First-principles data

## ZrIn₃ (I4/mmm, #139), (001) plane strained biaxially by +2.4%, remaining dimensions unchanged
HSEsol results
remark: without LO-TO splitting
highest optical phonon frequency at Γ: 170 cm^-1

## Li₂ZnSnTe₄ (I4̄2m, #121)
r2SCAN results
remark: doubtful: two programs disagree under PBEsol
c-axis κ_lat at room temperature: 4.144 W/m-K